{"compound": "Al₃NiPtMo", "space_group": "Amm2", "method": "SCAN", "remark": "doubtful: it includes the strain energy of another functional's geometry", "E_form [eV/atom]": -0.7}
{"compound": "Nb₂ScCsO₇", "space_group": "P4/mmm", "method": "SCAN", "remark": "doubtful: it includes the strain energy of another functional's geometry", "E_form [eV/atom]": -2.9}
{"compound": "SnSi₂", "space_group": "I4̄m2", "system": "biaxial ε_∥ = -0.8%, (110) plane", "method": "GGA-PBEsol", "remark": "without LO-TO splitting", "top zone-centre optical mode [cm-1]": 435}
{"compound": "B₂NP", "space_group": "P3m1", "method": "PBE+D3(BJ)", "a [Å]": 2.686, "c-axis length [Å]": 18.87, "ρ_calc [g/cm³]": 2.815, "mean nearest-neighbour (NN) spacing [Å]": 1.685, "minimum first-shell distance around B [Å]": 1.535, "first-shell B bond distance (max.) [Å]": 1.903}
{"compound": "LaY2ScO6", "space_group": "P3m1", "method": "GGA-PBE", "atomic volume [Å³/atom]": 14}
{"compound": "alpha-LiAlO2", "space_group": "R-3m", "system": "at 6 GPa", "method": "r2SCAN+D3(BJ)", "electron effective mass m* [m₀]": 0.55}
{"compound": "ordered In₀.₅Al₀.₅N", "space_group": "Pmn2₁", "method": "GGA-PBEsol", "ρ_calc [g/cm³]": 5.536, "mean nearest-neighbour (NN) spacing [Å]": 1.948, "a [Å]": 3.296, "cell length b [Å]": 5.844, "c-axis length [Å]": 5.289, "mean distance d_avg of the 4 nearest atoms from the In site [Å]": 2.138}
{"compound": "Nb (niobium)", "space_group": "Im3̄m", "measured": "shear modulus 38 GPa (bcc), Young's modulus 103 GPa (bcc, 298 K), C11 247 GPa (single crystal, 300 K), C12 129 GPa (bcc)", "method": "GGA-PBEsol", "density of states N(E) averaged over approximately E_F ± 0.2 eV [states/eV per atom]": 1.465, "mean Fermi velocity ⟨v_F⟩ [10⁵ m/s]": 5.782, "polycrystalline shear modulus in the Voigt-Reuss-Hill approximation [GPa]": 30.45, "Young's modulus (Voigt–Reuss–Hill average) [GPa]": 86.60, "elastic constant C11 [GPa]": 266.5, "elastic constant C12 [GPa]": 143.8}